Simulation summary

[DFT-r2SCAN] orthorhombic CsNbB2O6 (space group Pmn2_1): bulk modulus = 57 GPa
[r2SCAN+rVV10] trigonal Pt17Te31 (space group P3m1): bulk modulus = 66 GPa
[DFT-r2SCAN] tetragonal Fe4Ni5P4 (space group I4/m): bulk modulus = 106 GPa
[DFT-r2SCAN] SrSiN2 (space group C2/c): bulk modulus = 141 GPa
[DFT-r2SCAN] Pt3In2 (space group Pnma): bulk modulus = 162 GPa
[DFT-r2SCAN] TiAl12 (space group Im-3): bulk modulus = 84 GPa
[r2SCAN+rVV10] Na2Ge2Se5 (space group Pna21): bulk modulus = 22 GPa
[r2SCAN+D4] monoclinic tungsten dioxydichloride (WO2Cl2) (space group Cc): bulk modulus = 30 GPa
[r2SCAN+U] BaCoO2 (space group Cmmm): bulk modulus = 108 GPa
[r2SCAN+rVV10] trigonal CdGeI4 (space group P-3m1): bulk modulus = 19 GPa
[r2SCAN+rVV10] orthorhombic Pt2BiSb (space group Pmma): bulk modulus = 134 GPa
[DFT-r2SCAN] orthorhombic Ta3W3Re2C5N3 (space group Pmm2): bulk modulus = 394 GPa